Calculated properties

zincblende BeS [No. 216]
functional: HISS
theoretical largest spacing between adjacent energy levels near the Fermi level: 4.576 eV
theoretical highest occupied to lowest unoccupied eigenvalue gap: 4.576 eV
expt.: band gap = 5.5 eV

YCoRuGe₂ [No. 119], substitutional As impurity at the Ge site (As_{Ge}), As doping level: 10%
functional: r2SCAN
a-axis lattice constant: 4.064 Å
length of lattice vector c: 10.06 Å
average distance from the impurity site to the 5 nearest atoms: 2.406 Å
per-atom volume change ΔV/V0: -0.137 %

LaNi₈P₂ [No. 12], neutral Ni vacancy (V_{Ni}) (next to 9 Ni and 1 P), 33-atom supercell, elemental reference states
functional: MACE-MPA-0 (machine-learned potential)
E_f: 1.4 eV

BaAu₂GaSi [No. 129]
functional: r2SCAN
V/N: 22 Å³ per atom

TaSn₃SSe₇ [No. 6]
functional: r2SCAN+rVV10
remark: doubtful: it includes the strain energy of another functional's geometry
ΔHf: -0.6 eV per atom

HfN [P63/mmc], neutral N vacancy, 36-atom cell, Hf-rich
functional: r2SCAN
E_f: 0.0 eV

SrMn₂C₂ [No. 139], (100) face, thickness t = 5.3 Å
functional: optPBE-vdW
work function Φ: 3.9 eV

HfSn2S6 [P-3m1], Br substituting for S (site 1 of 3), 1 in 24
functional: HSE06+D3(BJ)
remark: doubtful: it includes the strain energy of another functional's geometry
substitution energy E_sub: 0.5 eV

CaPdZnGa [No. 160]
functional: r2SCAN
electronic density of states near the Fermi level (within about 0.2 eV): 0.469 states/eV per atom
mean carrier speed at the Fermi energy: 5.984 10⁵ m/s

Hf₃Co [No. 63], substitutional Rh impurity at the Co site (Rh_{Co}), Rh doping level: 25%
functional: r2SCAN-L
electronic density of states near the Fermi level (within about 0.4 eV): 1.157 states/eV per atom

CoNiW₂P₄ [No. 164], (11-20) face, thickness t = 8.2 Å
functional: r2SCAN
specific surface energy: 2.3 J m-2

CuAlSnSe₄ [No. 74], neutral interstitial Cu (Cuᵢ), 28-atom supercell, elemental reference states
functional: MACE-MPA-0 (machine-learned potential)
E_f: 0.4 eV

Sc₅Au₄In [No. 123], (101) face, thickness t = 13.2 Å
functional: r2SCAN+SOC
electronic density of states near the Fermi level (within about 0.2 eV): 0.644 states/eV per atom

ordered Sr₀.₅Ca₀.₅PtSi₀.₅Ge₂.₅ [No. 38]
functional: r2SCAN-L
remark: doubtful: it includes the strain energy of another functional's geometry
ΔHf: -0.6 eV per atom

Fr₃IrF₆ [No. 225], (110) face, thickness t = 10.2 Å
functional: HSE06
average nearest-neighbor distance ⟨dNN⟩: 2.321 Å
slab thickness d between the centres of the outermost atoms: 9.297 Å
min. internuclear distance: 2.005 Å

Mg5Zn [R32], (10-10) surface, 9.2 Å film
functional: PET-OMAD-S (machine-learned potential)
specific surface energy: 0.7 J m-2

chalcopyrite ZnGeP₂ [No. 122], substitutional Ti impurity at the Ge site (Ti_{Ge}), 1 out of 8
functional: HSE06
substitution energy E_sub: -0.5 eV

MgCu₃Ga₂ [No. 194], (10-10) face, thickness t = 10.8 Å
functional: r2SCAN
electronic density of states near the Fermi level (within about 0.2 eV): 0.291 states/eV per atom

YScAgCu [No. 99], (110) face, thickness t = 9.5 Å
functional: r2SCAN+SOC
electronic density of states near the Fermi level (within about 0.2 eV): 0.819 states/eV per atom

Mn₃Fe₄ [No. 107], (100) face, thickness t = 3.7 Å
functional: r2SCAN
remark: doubtful: it includes the strain energy of another functional's geometry
specific surface energy: 1.9 J m-2

ordered HfS₀.₂₅Se₀.₇₅Te [No. 6], neutral Hf vacancy (V_{Hf}) (site 1 of 4), 24-atom supercell, elemental reference states
functional: r2SCAN
remark: doubtful: it includes the strain energy of another functional's geometry
E_f: 4.9 eV

Bi₂O₂Te [No. 139], substitutional Co impurity at the Bi site (Co_{Bi}), 1 out of 10
functional: HSE06
electronic density of states near the Fermi level (within about 0.4 eV): 0.129 states/eV per atom
spin polarisation in the vicinity of the Fermi level: 0.66 %
total spin magnetic moment of the cell: 3.017 Bohr magnetons
largest local spin magnetic moment μ_spin: 2.657 Bohr magnetons

TaMoSi [No. 189], (10-10) face, thickness t = 17.9 Å
functional: rev-vdW-DF2
work function Φ: 4.7 eV

Ga2SSe2 [Cc], neutral Se vacancy (site 1 of 2), 30-atom cell, from the pure elements
functional: HSE06
E_f: 2.9 eV